Simulation summary

- Al2Lu in Fd-3m, #227, chlorine displaced off-center from the aluminum lattice site: DFT (PBEsol) (remark: not checked against measurements) formation energy relative to that of Cl's most stable site (extreme Al-rich limit, where a native defect costs no energy) 1.50 eV, formation energy relative to that of Cl's most stable site (extreme Lu-rich limit, where a native defect costs no energy) 0.00 eV, formation energy relative to that of Cl's most stable site (chemical potentials midway between their two extremes) 0.00 eV
- phosphorus substituting for aluminum at the Σ7 (321)[-111] symmetric tilt grain boundary in CsCl-type NiAl, substituting for Al 1.1 Å from the boundary plane, one solute atom per 0.92 nm²: DFT (r2SCAN) (remark: not checked against measurements) segregation energy from a substitutional site in bulk NiAl (negative if bound) -0.32 eV